When monoclinic I5K2Tl3 in No. 12 is calculated with hybrid DFT (HSE06), the calculated smallest valence-to-conduction band separation at the same k-point is 3.30 eV. We ran DFT (r2SCAN) on Mg2Zr6Pt in I4/mmm and found that its E_f is -0.2 eV atom⁻¹. We ran DFT (r2SCAN) on Tl2HgPdF6 in C2/m and found that its E_f is -1.7 eV atom⁻¹. We ran DFT (r2SCAN) on monoclinic FGd6NO7 in No. 8 and found that its ρ_calc is 8.26 g/cm³, its E_hull (compound itself excluded from the hull) is 61 meV per atom and its cohesion energy is 6.79 eV atom⁻¹.